low-density a-InGaZnO4 model with ρ = 5.24 g·cm⁻³, O atom (bonded to 1 In and 3 Zn; 3.53 Å from the defect) at an O vacancy (charge 0; the missing O was bonded to 2 In and 2 Zn; nearest metals In at 1.8 Å, In at 2.2 Å, Zn at 2.5 Å and Zn at 2.6 Å) by HSE06 on r2SCAN geometries (remark: such values missed their lab check; a learned potential made the glass; the sign means little, as η is near 1) => ¹⁷O quadrupolar coupling constant C_Q 3.34 MHz
OH-terminated amorphous SiO2 (4.1 OH nm⁻²), band of the O-H stretch of OH bonded to Si (2 modes per cell) at the reacting site after the step O-H* + O-HfCl3* → (O)2HfCl2* + HCl (earlier: HfCl4 binds at O-H and loses Cl as HCl), 1.5 nm² surface cell by rev-vdW-DF2 (remark: not checked against measurements; one small patch, and a learned potential made the glass; the product may have lower forms) => IR intensity per cell with the field normal to the surface 29 km/mol